First-principles data

- BaNi₂Si₂ (#63): r2SCAN plasma energy ħω_p 3.2 eV, rms Fermi velocity 0.49 ×10⁶ m/s, DOS at EF summed over both spin channels 0.32 per eV per atom, electron-phonon coupling parameter λep 0.21, transport EPC parameter 0.24, phonon energy at 50% of the integrated transport EPC strength λtr 18 meV
- Zr₃Rh₄ (#148): r2SCAN plasma energy ħω_p 2.6 eV, rms Fermi velocity 0.26 ×10⁶ m/s, DOS at EF summed over both spin channels 0.63 per eV per atom, electron-phonon coupling parameter λep 0.84, transport EPC parameter 0.76, phonon energy at 50% of the integrated transport EPC strength λtr 9.2 meV
- ScSn₂ (#141): PBEsol with spin–orbit coupling plasma energy ħω_p 4.1 eV, rms Fermi velocity 0.55 ×10⁶ m/s, DOS at EF summed over both spin channels 0.49 per eV per atom, electron-phonon coupling parameter λep 0.40, transport EPC parameter 0.41, phonon energy at 50% of the integrated transport EPC strength λtr 14 meV
- DyRh₂Si₂ (#139): r2SCAN plasma frequency along the a axis 3.8 eV, Drude plasma energy ħω_p in the c direction 5.4 eV
- A15 V3Sb (Pm-3n): PBEsol with spin–orbit coupling plasma energy ħω_p 2.0 eV, rms Fermi velocity 0.22 ×10⁶ m/s, DOS at EF summed over both spin channels 0.45 per eV per atom, electron-phonon coupling parameter λep 0.37, transport EPC parameter 0.36, phonon energy at 50% of the integrated transport EPC strength λtr 29 meV
- ThCr2Si2-type BaRh₂As₂: r2SCAN plasma frequency along the a axis 4.2 eV, Drude plasma energy ħω_p in the c direction 3.9 eV
- LaIr3B2 (P6/mmm): PBEsol with spin–orbit coupling plasma energy ħω_p 4.0 eV, rms Fermi velocity 0.47 ×10⁶ m/s, logarithmic moment ωln of the Eliashberg function 11 meV, coupling-weighted RMS phonon energy 23 meV, product λ⟨ω²⟩ of electron-phonon coupling strength and mean-square phonon energy 360 meV², phonon energy at which the cumulative electron-phonon coupling λ(ω) reaches half its total 8.9 meV
- Zr₂Ni₇ (#12): r2SCAN plasma energy ħω_p 3.3 eV, rms Fermi velocity 0.27 ×10⁶ m/s, DOS at EF summed over both spin channels 0.71 per eV per atom, electron-phonon coupling parameter λep 0.22, transport EPC parameter 0.23, phonon energy at 50% of the integrated transport EPC strength λtr 19 meV
- BaRu₂Ge₂ (#70): r2SCAN plasma energy ħω_p 1.7 eV, rms Fermi velocity 0.26 ×10⁶ m/s, logarithmic moment ωln of the Eliashberg function 14 meV, coupling-weighted RMS phonon energy 19 meV, product λ⟨ω²⟩ of electron-phonon coupling strength and mean-square phonon energy 70 meV², phonon energy at which the cumulative electron-phonon coupling λ(ω) reaches half its total 14 meV
- HfTa₂C₃ (#71): PBEsol with spin–orbit coupling plasma energy ħω_p 6.7 eV, rms Fermi velocity 0.83 ×10⁶ m/s, logarithmic moment ωln of the Eliashberg function 27 meV, coupling-weighted RMS phonon energy 44 meV, product λ⟨ω²⟩ of electron-phonon coupling strength and mean-square phonon energy 1200 meV², phonon energy at which the cumulative electron-phonon coupling λ(ω) reaches half its total 20 meV
- SmCuIn (P-62m): r2SCAN plasma energy ħω_p 3.5 eV, rms Fermi velocity 0.47 ×10⁶ m/s, logarithmic moment ωln of the Eliashberg function 10 meV, coupling-weighted RMS phonon energy 12 meV, product λ⟨ω²⟩ of electron-phonon coupling strength and mean-square phonon energy 46 meV², phonon energy at which the cumulative electron-phonon coupling λ(ω) reaches half its total 10 meV
- WPt₂ (#71): r2SCAN plasma energy ħω_p 6.1 eV, rms Fermi velocity 0.62 ×10⁶ m/s, logarithmic moment ωln of the Eliashberg function 14 meV, coupling-weighted RMS phonon energy 16 meV, product λ⟨ω²⟩ of electron-phonon coupling strength and mean-square phonon energy 120 meV², phonon energy at which the cumulative electron-phonon coupling λ(ω) reaches half its total 15 meV